Mg5In in R32, (10-10) surface, 7.9 Å film by WC (remark: doubtful: it includes the strain energy of another functional's geometry) → specific surface energy 0.83 J/m^2
Sc2Se2Te in Immm, (100) surface, 5.9 Å film by hybrid DFT (HSE06) → average nearest-neighbor distance 2.657 Å, separation of the film's two opposite outermost atomic planes 4.248 Å, shortest nearest-neighbor distance 2.531 Å
BaRhPtIn<sub>2</sub> in P4/nmm by PET-OMat-S (machine-learned potential) → lowest q = 0 optical phonon frequency ν<sub>opt</sub> (minus sign if imaginary) 37.86 cm-1
Mg<sub>14</sub>MnBi in P-6m2, Mn<sub>i</sub><sup>×</sup>, 32-atom cell by PBEsol+DMFT → highest long-lived on-site d-electron moment in the paramagnetic (PM) phase 3.354 Bohr magnetons, instantaneous d-shell moment (maximum over sites) 3.497 Bohr magnetons
Ni<sub>3</sub>InSnSe<sub>2</sub> in R-3m, V<sub>Se</sub><sup>×</sup>, 28-atom cell, from the pure elements by SevenNet-0 (machine-learned potential) → ΔE<sub>f</sub> 1.63 eV
RbLiBr2 in Immm, (100) surface, 4.3 Å film by HISS → computed band gap E<sub>g</sub> 5.97 eV
RbTl<sub>2</sub>Tb<sub>3</sub>S<sub>6</sub> in C2/m by HISS → computed band gap E<sub>g</sub> 2.57 eV
Mg3ZrCu4 in R-3m, (10-10) surface, 5.1 Å film by hybrid DFT (HSE06) (remark: doubtful: the cells may differ in a second way, such as a distortion that only some of them made, so their differences needn't come from the stated change) → N(E) within ~0.2 eV of E<sub>F</sub> 0.491 states/eV per atom
CaCu2P2 in I4/mmm, Cl substituting for P, 1 in 18 by PET-MAD-S 1.6 (machine-learned potential) → substitution energy -0.28 eV
Li<sub>2</sub>CaI<sub>4</sub> in C2/m, (110)-oriented surface, 13.0 Å film by HSE12s → computed band gap E<sub>g</sub> 4.95 eV
Mg<sub>2</sub>LaZn<sub>2</sub> in I4/mmm, (100)-oriented surface, 4.3 Å film by r²SCAN+SOC → N(E) within ~0.2 eV of E<sub>F</sub> 0.985 states/eV per atom
Rb<sub>4</sub>IrO<sub>4</sub> in I4/m, (100)-oriented surface, 16.3 Å film by DFT (r2SCAN) (remark: not the ground state) → ionization potential 1.36 eV
ordered Cs<sub>0.5</sub>Li<sub>2.5</sub>Bi in P3m1 by PET-MAD-S 1.6+D3(BJ) (machine-learned potential) → heat of formation -0.58 eV per atom
Bi<sub>3</sub>Se<sub>3</sub>O in P6<sub>3</sub>/m, Bi<sub>Se</sub><sup>×</sup>, 28-atom cell by DFT-PBEsol (remark: doubtful) → N(E) within ~0.4 eV of E<sub>F</sub> 0.286 states/eV per atom
Ba2ScPd4Sn3 in P-4m2, neutral Sc-on-Sn antisite (5-fold site), 30-atom cell by DFT-PBEsol → N(E) within ~0.4 eV of E<sub>F</sub> 0.638 states/eV per atom
SrTa<sub>4</sub>O<sub>11</sub> in P6<sub>3</sub>22, Na<sub>Ta</sub> (site 1 of 2), 1 in 8 by DFT-PBEsol → substitution energy 13.64 eV
Sr<sub>2</sub>Pd<sub>4</sub>GeAs<sub>3</sub> in P-4m2, V<sub>As</sub><sup>×</sup> (4-fold site), 30-atom cell by DFT (r2SCAN) → N(E) within ~0.4 eV of E<sub>F</sub> 0.511 states/eV per atom
Zr<sub>2</sub>AgAl<sub>2</sub> in P4/mbm by rev-vdW-DF2 (remark: doubtful: it includes the strain energy of another functional's geometry) → heat of formation -0.38 eV per atom
Ti2CrIr in P4/mmm by r²SCAN+rVV10 → N(E) within ~0.4 eV of E<sub>F</sub> 0.825 states/eV per atom
Sc<sub>2</sub>In<sub>2</sub>TeSe<sub>3</sub> in R3m by hybrid DFT (HSE06) → computed band gap E<sub>g</sub> 1.02 eV
Zr2PtS6 in P-3m1, V substituting for Pt, 1 in 4 by r²SCAN+D3(BJ) → total spin moment per cell 1 Bohr magnetons, largest atomic spin magnetic moment 1.295 Bohr magnetons
Ba<sub>2</sub>NF in R-3m, (10-10)-oriented surface, 8.0 Å film by DFT-PBEsol → WF 1.83 eV
TaW<sub>2</sub>Mo in Imm2, V<sub>Mo</sub><sup>×</sup>, 36-atom cell by r²SCAN+SOC → N(E) within ~0.4 eV of E<sub>F</sub> 0.491 states/eV per atom
BaCaLa in P4/nmm, (100)-oriented surface, 5.9 Å film by r²SCAN+SOC (remark: doubtful) → N(E) within ~0.2 eV of E<sub>F</sub> 1.607 states/eV per atom
NiAg<sub>2</sub>Cu<sub>4</sub> in Cm by BLYP → N(E) within ~0.4 eV of E<sub>F</sub> 0.435 states/eV per atom
Pd<sub>2</sub>AuZn<sub>6</sub> in P-62m, Pd<sub>Zn</sub><sup>×</sup> (12-fold site), 27-atom cell by DFT-PBEsol → N(E) within ~0.4 eV of E<sub>F</sub> 0.319 states/eV per atom
ordered Ta<sub>1.5</sub>Nb<sub>0.5</sub>Mo in P4/mmm, (110)-oriented surface, 4.5 Å film by DFT (r2SCAN) → WF 4.53 eV
Sr<sub>2</sub>CoB<sub>2</sub>O<sub>6</sub> in C2/m by DFT (r2SCAN) (remark: not the ground state) → largest atomic spin magnetic moment 2.648 Bohr magnetons
Pd<sub>4</sub>Au<sub>3</sub>Sn<sub>2</sub> in C2/m by HISS → N(E) within ~0.2 eV of E<sub>F</sub> 0.226 states/eV per atom
Gd2Si2O7 in P21/c, (010) surface, 5.5 Å film by hybrid DFT (HSE06) → largest atomic spin magnetic moment 6.903 Bohr magnetons
Co<sub>3</sub>PtAl<sub>4</sub> in P4/mmm, Zn<sub>Al</sub>, 1 in 16 by r²SCAN+SOC → N(E) within ~0.4 eV of E<sub>F</sub> 0.456 states/eV per atom
cobalt in R-3m, (0001)-oriented surface, 22.6 Å film by r²SCAN+rVV10 → magnetic moment 1.85 μB/atom